First-principles data

We ran r²SCAN-L on tetragonal HfTa3Nb4 intermetallic [P4/mmm] and found that its volume per atom is 18.6 Å³ per atom.